First-principles data

LaZnGa2 intermetallic (space group No. 166) / PBEsol / elastic constant C13 48.22 GPa / elastic constant C33 103.2 GPa / elastic constant C44 58.93 GPa / Poisson's ratio (Hill average) 0.252 / longitudinal speed of sound in a polycrystal 4.394 km/s / transverse speed of sound in a polycrystal 2.529 km/s
Rb2NaAsF6 (space group No. 225) / HSE06 / theoretical band gap 5.99 eV
RhNi2Sn (space group P4/mmm) / r2SCAN+rVV10 / volume 13.4 Å³/atom
La2Sc2InN5 (lanthanum scandium indium nitride) (space group No. 160) / r²SCAN / mean electron effective mass 0.48 m_e
H2Ba2SOI2 (space group No. 8) / r²SCAN (remark: doubtful: it includes the strain energy of another functional's geometry) / formation energy -1.79 eV/atom
BeHgZn2Te4 (space group I-4) / DD-r2SCANH / theoretical smallest direct gap 2.084 eV
ZnGa2S4 (zinc gallium sulfide) (space group No. 111) / LDA / volume 19.6 Å³/atom
Hf2SnSSe5 (space group No. 156) / r2SCAN+rVV10 / lattice constant a 3.754 Å / lattice constant c 18.55 Å / density 6.620 g/cm³ / mean distance to the nearest neighbour 2.654 Å
Mg3Sc4Rh intermetallic (space group No. 123) / r2SCAN+rVV10 (remark: doubtful) / largest spin moment on one atom 0.244 μB
TlAlPAs (space group No. 8) / MVS / theoretical band gap 1.43 eV
PbZn3S2Se2 (space group No. 35) / OFR2 / hole mass (harmonic mean over directions) 0.766 m_e
HfTiMnPt intermetallic (space group No. 99) / r²SCAN / formation energy -0.59 eV/atom
BaMgCdGe2 (space group F222) / r²SCAN / density of states within about 0.4 eV of the Fermi level 0.304 states/eV per atom / highest zone-centre vibration of the computed cell 241.9 cm⁻¹ / energy of mixing from BaMg2Ge2 and BaCd2Ge2 in the I4/mmm structure -10.14 meV/atom
AgAl intermetallic (space group No. 131) / LDA / density of states within about 0.2 eV of the Fermi level 0.291 states/eV per atom
WRh2Cu (space group I4/mmm) / RPA@r2SCAN / formation energy -0.14 eV/atom
Cs2SrF4 (cesium strontium fluoride) (space group No. 139), +1% biaxial (001) strain at constant perpendicular cell length / r²SCAN (remark: without LO-TO splitting) / highest zone-center phonon frequency 348 cm-1